Formula	Symmetry	Case	Functional	Calculated widest gap near the Fermi level [eV]	Calculated gap between filled and empty levels [eV]
CsPSSe2	Immm	Cl incorporated on the Se sublattice (ClSe), substitution level 1/16	DFT (PBEsol)	0.522	0.000
As2CdCs2Sr	P-4m2	-	PBE0	1.864	1.864